Computed values

A Zn$_{Ge}$ center in rutile germania (space group P4$_2$/mnm) (charge 0, spin 1, about Cs symmetry, nucleus: Ge with 6 O at 1.82 to 1.95 Å, 1.95 Å from the atom with the most spin) was studied in r2SCAN on HSE06 geometries, where its nuclear quadrupole coupling constant C$_Q$ of ⁷³Ge equals 17.5 MHz and its net spin within the atom's Voronoi cell equals -0.009 electrons.
A nearest-neighbor Ge$_{Al}$–Sc$_{Al}$ pair in aluminum nitride (AlN) (charge 0, spin 1/2, about C1 symmetry, nucleus: Ge with 4 N at 1.89 to 1.97 Å, part of the defect and with the most spin) was studied in r2SCAN on HSE06 geometries (remark: this charge is never the stable one), where its nuclear quadrupole coupling constant C$_Q$ of ⁷³Ge equals -16.4 MHz and its net spin within the atom's Voronoi cell equals 0.236 electrons.